Crystal & Case & Functional & Remark & Total IR intensity of their stretching modes before the reaction step (electric field normal to the surface) [km/mol] \\
\hline
H-covered Si(001)-2×1 & those unreacted Si-H bonds that were held in place (14 per cell) around the step BH3(g) + H* → BH2* + H2(g) (at a surface Ge atom next to Si), 2.4 nm² cell & finite-field PBEsol & not checked against measurements; each bond is taken as a local mode & 186 \\